Computed values

[rev-vdW-DF2] monoclinic HfTaNb7 [Cm, No. 8] (remark: doubtful: it includes the strain energy of another functional's geometry): mixing energy relative to Ta2Nb7 and Hf2Nb7 in the C2/m structure = 5.071 meV atom⁻¹